SiC (P63mc), B on Si's site at the stacking fault (4,1) on (0001), 4H polytype, Zhdanov numbers counted towards the Si face, charge -1, relative to its hexagonal site in the bulk on the polar fault's lower-energy side; HSE06 on r²SCAN geometries (VASP) (remark: not checked against measurements; uncertain by about 0.005 eV from the potential step across the fault); site energy (0.3 Å from the fault's middle towards the cation face, in cubic stacking): -0.013 eV; site energy (2.2 Å from the fault's middle towards the anion face, in cubic stacking): 0.051 eV; site energy (2.8 Å from the fault's middle towards the cation face, in hexagonal stacking): -0.058 eV